Simulation summary

[DFT-HSE06] H at an interstitial site in amorphous In-Ga-Zn oxide (In:Ga:Zn = 4:1:1 at. ratio), mean over 10 sites with 1 In + 1 Zn around the site, Fermi level at the conduction band minimum, against ½H2 (remark: a learned potential made the glass; not checked against measurements): formation energy of the defect with charge -1 (non-hydride configurations excluded at charge -1) = 1.32 eV
[HISS] one added water molecule (whole or as two hydroxyls) in amorphous Ga-Zn oxide (Ga:Zn = 5:1), at a site beside a void where it rests at charge 0 as two hydroxyls, with O bonded to Ga at 1.93 Å, Ga at 2.11 Å, Ga at 2.11 Å, and O bonded to Ga at 1.93 Å, Ga at 1.97 Å, Fermi level at the conduction band minimum, against water vapour (remark: a learned potential made the glass; not checked against measurements, and a related check on crystals missed; without dispersion; one site in one model): defect formation energy, q = 0 = -0.51 eV
[optB88-vdW//rev-vdW-DF2] Ru(CH3NC(CH3)NCH2)(Me-amd)(CO)2 adsorbed on Al-terminated RuAl(100), Me-amd: N,N'-dimethylacetamidinate (remark: the same calculation in rev-vdW-DF2 missed its lab check; some starts fell apart, so it may be short-lived): formation energy relative to Ru(s), CH4(g), NH3(g), H2O(g) and H2(g) = 8.53 eV
[HISS] C_i near the SiO2/4H-SiC interface on the polar c-plane faces, 0.5 Å into the 4H-SiC from interface 1, the Si face, (0001), of 4H-SiC against SiO2, bonded to 2 C + 1 Si at charge +2, bonded to 1 C + 3 Si at charge -2, Fermi level at the VBM of 4H-SiC, against graphite (remark: one site in one model; its depth differs with its charge; not checked against measurements): formation energy (q = -2) = 11.68 eV
[RPBE//rev-vdW-DF2] adsorbed CHCHCHCHCH on Al-terminated θ-CuAl2(001) (remark: the same calculation in rev-vdW-DF2 missed its lab check): formation energy referenced to gas-phase CH4 and H2 = 6.56 eV
[rev-vdW-DF2] TiI2 adsorbed on the Si/Ti-terminated Ti5Si3(0001) surface (remark: this method missed its lab check; some starts fell apart, so it may be short-lived): formation energy with Ti(s), HI(g) and H2(g) as reference states = -4.96 eV
[optB88-vdW//rev-vdW-DF2] SiCl2F on the Si-terminated (111) surface of C54-phase TiSi2 (remark: the same calculation in rev-vdW-DF2 missed its lab check): ΔE_f [HF(g)/SiH4(g)/HCl(g)/H2(g) reference] = -3.72 eV
[HISS] substitutional nitrogen impurity (N_O) in amorphous In-Ga-Zn-O of composition In:Ga:Zn = 5:1:3, E_F at CBM, vs. ½N2 and ½O2, original O-site coordination: 1 Zn (1.99 Å) + 2 In (2.05, 2.09 Å) (remark: a learned potential made the glass; not checked against measurements, and a related check on crystals missed; one site in one model): defect formation energy, q = +1 = 6.42 eV, defect formation energy, q = -1 = 4.52 eV
[r2SCAN+rVV10//rev-vdW-DF2] SiCH2CHCH2 adspecies on the Si termination of CoSi2(111) (remark: the same calculation in rev-vdW-DF2 missed its lab check): ΔE_f (vs. CH4(g), SiH4(g), H2(g)) = 2.07 eV
[DFT-r2SCAN] substitutional fluorine impurity (F_O) in amorphous In-Ga-Zn-O of composition In:Ga:Zn = 5:1:6, for E_F at the conduction band minimum and ½F2 and ½O2 reservoirs, at the oxygen site formerly bound to indium at 2.14, 2.20 and 2.21 Å (remark: a learned potential made the glass; not checked against measurements; one site in one model; in a larger cell the conduction band may take its electrons; includes a lasting rearrangement of the glass): defect formation energy, q = -1 = 0.08 eV
[r2SCAN+rVV10//rev-vdW-DF2] CH2C(CH)N adspecies on the Si termination of TaSi2(10-12) (remark: the same calculation in rev-vdW-DF2 missed its lab check): ΔE_f (vs. CH4(g), NH3(g), H2(g)) = 3.28 eV
[DFT-r2SCAN] an O vacancy holding two H in amorphous InGaZnO4 of low density (5.53 g/cm³), mean over sites, Fermi level at the conduction band minimum, against ½O2 and ½H2 (remark: a learned potential made the glass; not checked against measurements): defect formation energy, q = +2 = 2.45 eV, defect formation energy, q = 0 = 3.50 eV
[RPBE//rev-vdW-DF2] SiH2F adsorbed on the Mo (110) facet (remark: the same calculation in rev-vdW-DF2 missed its lab check): ΔE_f (vs. HF(g), SiH4(g), H2(g)) = -2.62 eV
[rev-vdW-DF2] SiI adsorbed on CsCl-type RuSi(110) with Ru/Si termination (remark: this method missed its lab check): ΔE_f (vs. SiH4(g), HI(g), H2(g)) = -1.61 eV
[DFT-r2SCAN] F on O's site in amorphous Ga-Zn oxide (Ga:Zn = 2:1), at an O site originally bonded to Ga at 1.85 Å, Ga at 1.92 Å, Zn at 2.20 Å, Zn at 2.24 Å, Fermi level at the conduction band minimum, against ½F2 and ½O2 (remark: a learned potential made the glass; not checked against measurements; one site in one model; may include the glass's own relaxation; includes a lasting rearrangement of the glass): defect formation energy, q = -1 = 1.38 eV
[HISS] +2 charge state of a peroxide created by self-trapping of holes in a-In-Ga-O (In-to-Ga ratio of 2 to 1), in a few-Å radius around an O site at the VB edge (original nearest neighbors Ga 1.94 Å, In 2.14 Å, In 2.14 Å), E_F at the CB edge, perfect film as reference (remark: a learned potential made the glass; not checked against measurements, and a related check on crystals missed; one site in one model): defect formation energy, q = +2 = 3.37 eV
[RPBE//rev-vdW-DF2] SiBr2CH3 adsorbed on Si-terminated HfSi(210) (axes b < c < a) (remark: the same calculation in rev-vdW-DF2 missed its lab check): ΔE_f [CH4(g)/SiH4(g)/HBr(g)/H2(g) reference] = -1.99 eV
[RPBE//rev-vdW-DF2] CH3CH2CH* on γ-TiAl(110) with Al termination (remark: the same calculation in rev-vdW-DF2 missed its lab check): formation energy referenced to gas-phase CH4 and H2 = 2.92 eV
[RPBE//rev-vdW-DF2] SiH3SiH2SiH2 adsorbed on Si-terminated tetragonal MoSi2(112) precovered with 16.9 Si per nm², 1.24 nm² cell (remark: the same calculation in rev-vdW-DF2 missed its lab check on clean surfaces; the surface itself rearranges; the layer rearranges into a lower form than its reference; the layer has a lower arrangement that the search missed): formation energy referenced to gas-phase SiH4 and H2 = -0.05 eV, change in E_ads with respect to the pristine surface (positive = less strongly bound) = 0.14 eV
[r2SCAN+rVV10//rev-vdW-DF2] Zr(N(CH3)2)Cp adsorbed on Si-terminated ZrSi2(021) (axes c < a < b) (remark: the same calculation in rev-vdW-DF2 missed its lab check): formation energy w.r.t. Zr(s) + CH4(g) + NH3(g) + H2(g) = 4.62 eV
[rev-vdW-DF2] hydrogen adatom on iodine-precovered iridium (111) (5.8 × 10¹⁴ I atoms/cm²), slab cell with a surface area of 1.03 nm² (remark: this method missed its lab check on clean surfaces): formation energy referenced to gas-phase H2 = -0.48 eV, change in E_ads with respect to the pristine surface (positive = less strongly bound) = 0.02 eV
[DFT-HSE06] substitutional nitrogen impurity (N_O) in amorphous In-Ga-Zn-O of composition In:Ga:Zn = 1:1:2, O site coordinated by two Zn (1.98, 2.13 Å) and two In (2.11, 2.21 Å) in the pristine host, Fermi level at CBM, relative to ½N2 and ½O2 (remark: a learned potential made the glass; not checked against measurements, and a related check on crystals missed; a single hole may be bound too weakly; one site in one model): defect formation energy, q = 0 = 4.74 eV
[optB88-vdW//rev-vdW-DF2] CH3NHC adsorbed on the Ru (0001) facet (remark: the same calculation in rev-vdW-DF2 missed its lab check): ΔE_f (vs. CH4(g), NH3(g), H2(g)) = 1.21 eV
[r2SCAN+rVV10//rev-vdW-DF2] CH3NH adsorbed on the Al/Ir-terminated IrAl(110) surface (remark: the same calculation in rev-vdW-DF2 missed its lab check): ΔE_f (vs. CH4(g), NH3(g), H2(g)) = 0.42 eV
[DFT-r2SCAN] F at an interstitial site in amorphous In-Ga-Zn oxide (In:Ga:Zn = 1:3:6 at. ratio), at a site where it rests at charge -1 as a fluoride ion, with F bonded to Zn at 2.06 Å, Ga at 2.17 Å, Zn at 2.19 Å, Zn at 2.37 Å, Fermi level at the conduction band minimum, against ½F2 (remark: a learned potential made the glass; not checked against measurements; one site in one model): defect formation energy, q = -1 = -3.02 eV
[DD-PBE0] single N2 molecule in an interstitial position in amorphous 2:1 In-Zn oxide, vs. gas-phase N2, Fermi level set to the CB edge, site by a void, relaxed structure for q = 0: N2 molecule, zero metal coordination on each N (remark: a learned potential made the glass; not checked against measurements; without dispersion; one site in one model): defect formation energy, q = 0 = 0.75 eV
[RPBE//rev-vdW-DF2] adsorbed O atom on Co/Si-terminated CoSi(100) in the presence of preadsorbed Si (15.4 atoms nm⁻²), slab cell with a surface area of 1.17 nm² (remark: the same calculation in rev-vdW-DF2 missed its lab check on clean surfaces): formation energy referenced to gas-phase H2O and H2 = -1.09 eV, change in E_ads with respect to the pristine surface (positive = less strongly bound) = -1.05 eV
[DFT-r2SCAN] oxygen vacancy near the a-SiO2/a-InGaZnO4 interface (model 2), 2-coordinated site (all Si) in a-SiO2, 1.7 Å away from interface 1, E_F at the top of the a-InGaZnO4 valence band, μ set by molecular O2 (remark: one site in one model; not checked against measurements): formation energy (q = 0) = 5.93 eV
[optB88-vdW//rev-vdW-DF2] Ta(N(CH3)2)2(NH3) adsorbed on N-terminated ε-TaN(10-11) (remark: the same calculation in rev-vdW-DF2 missed its lab check): formation energy w.r.t. Ta(s) + CH4(g) + NH3(g) + H2(g) = -0.33 eV
[HISS] substitutional fluorine impurity (F_O) in amorphous In-Ga-Zn-O of composition In:Ga:Zn = 1:1:4, former O site (4 × Zn, originally 1.99, 2.03, 2.04, 2.09 Å), E_F at CB edge, vs. 1/2 F2 and 1/2 O2 (remark: a learned potential made the glass; not checked against measurements; one site in one model): defect formation energy, q = +1 = -0.55 eV, defect formation energy, q = -1 = 0.55 eV
[RPBE//rev-vdW-DF2] CHCH(O)CHCHC adsorbed on the W (110) facet (remark: the same calculation in rev-vdW-DF2 missed its lab check): ΔE_f (vs. CH4(g), H2O(g), H2(g)) = 5.36 eV
[r2SCAN+rVV10//rev-vdW-DF2] CH3CH2CH2CH2 adsorbed on the Pt (111) facet (remark: the same calculation in rev-vdW-DF2 missed its lab check): formation energy referenced to gas-phase CH4 and H2 = 1.84 eV